First-principles data

According to transition-state theory on HSE06-D3(BJ)//r²SCAN+rVV10 with a ωB97M-V cluster correction, the reaction O-TaCl2(OH)2* + H2O → O-TaCl(OH)3* + HCl (co-reactant's ligand exchange; following O-H* + TaCl5 → O-TaCl4* + HCl and then O-TaCl4* + H2O → O-TaCl3(OH)* + HCl and then O-TaCl3(OH)* + H2O → O-TaCl2(OH)2* + HCl; the grafted Ta is bonded to one O and one OH of the surface) on α-cristobalite SiO2(101) with 4.9 single silanols per nm² (1.63 nm² cell) (remark: r2SCAN+rVV10 missed its lab check on barriers; the products lie above the transition state; the saddle may be that of another motion) has a log10 of the first-order rate constant in s⁻¹ for barrier crossing from the adsorbed state at 300 °C of 5.9 and a log10 of the first-order rate constant in s⁻¹ for barrier crossing from the adsorbed state at 400 °C of 7.0.

According to transition-state theory on HSE06-D3(BJ)//r²SCAN+rVV10, the etch step (*N)2(*NH)SnF + HF(g) + H2O(g) → (*N)2SnF2···*NH2 + H2O(g) (HF adding across the Sn-N back bond (to *NH), with H2O as the proton's relay; Sn in place of the reacting Si atom) on β-Si3N4(0001) surface with 6.0 NH2 groups and 6.0 NH groups per nm² (1.50 nm² cell) (remark: r2SCAN+rVV10 missed its lab check on barriers; a lower path may exist) has a base-10 logarithm of the first-order rate constant in s⁻¹ for reaction of the adsorbed reactant at 25 °C of -7.2, a base-10 logarithm of the first-order rate constant in s⁻¹ for reaction of the adsorbed reactant at 250 °C of 1.0 and a base-10 logarithm of the first-order rate constant in s⁻¹ for reaction of the adsorbed reactant at 600 °C of 5.4.